First-principles data

The vacancy-Si pair (Vac_O–Si_Hf) in monoclinic hafnia (+1 charge state, spin-1/2, at the O site with 3 Hf neighbors at an average distance of 2.08 Å, near-C1 symmetry) was studied in hybrid DFT (HSE06) (remark: this charge is never the stable one), where its integrated spin density summed over all Hf sites equals 0.64 electrons, its integrated spin density summed over all O sites equals 0.35 electrons and its integrated spin density summed over all Si sites equals 0.01 electrons.